{"formula": "Rb2Cd2F4BrCl", "sg": "I4mm, No. 107", "xc": "PBEsol", "calculated band gap [eV]": 3.01}
{"formula": "MgNi2Ga", "sg": "P4/mmm, No. 123", "xc": "PBEsol", "resistivity at 300 K [μΩ cm]": 8.1}
{"formula": "LuTaN2", "sg": "P63/mmc", "xc": "r2SCAN", "volume [Å³ per atom]": 11.5}
{"formula": "W5Mo3", "sg": "Im-3m, No. 229", "xc": "PBEsol+DMFT", "largest lasting moment of a d shell in the paramagnet [μB]": 0.000, "largest instantaneous moment of a d shell [μB]": 1.713, "mass enhancement of the quasiparticles": 1.044}
{"formula": "MoSn2S6", "sg": "R-3", "xc": "r2SCAN-L", "remark": "doubtful: it includes the strain energy of another functional's geometry", "formation energy [eV per atom]": -0.50}
{"formula": "CsNO2", "sg": "Imm2, No. 44", "xc": "HSE06", "density [g/cm³]": 2.847, "mean distance to the nearest neighbour [Å]": 1.724, "lattice constant a [Å]": 4.727, "lattice constant b [Å]": 6.215, "lattice constant c [Å]": 7.105, "mean distance from the Cs site to its 7 nearest neighbours [Å]": 3.221, "experiment": "CsNO2 (cubic, Pm-3m): density 3.5 g/cm³"}
{"formula": "Nb6PdPt", "sg": "Pm-3", "xc": "LDA", "formation energy [eV per atom]": -0.30}
{"formula": "Ba2GaO3Br", "sg": "P4/nmm, No. 129", "xc": "r2SCAN", "formation energy [eV per atom]": -2.58}
{"formula": "NbVC", "sg": "P4/nmm", "xc": "r2SCAN", "resistivity times mean free path, ρλ (along c) [10⁻¹⁶ Ω m²]": 18.95}
{"formula": "laurite (RuS2)", "xc": "r2SCAN", "bulk modulus [GPa]": 183}
{"formula": "MgScNi4", "sg": "F-43m, No. 216", "xc": "vdW-DF2", "calculated band gap [eV]": 0.00}
{"formula": "MgCdZn2S4", "sg": "Cm, No. 8", "case": "+2.4% biaxial strain in the (001) plane", "xc": "PBEsol", "remark": "without LO-TO splitting", "highest zone-center phonon frequency [cm⁻¹]": 340}